First-principles data

La₂Si₂O₇ with an amorphous structure, one He atom, most stable site in a single supercell, center 2.96 Å from the nearest unperturbed host atom, shortest guest–host distance d(He–La) = 2.96 Å by PBE0-D3(BJ) on r2SCAN+rVV10 geometries (remark: not checked against measurements; a learned potential made the glass) → insertion energy (from the gas phase, negative when bound) -0.05 eV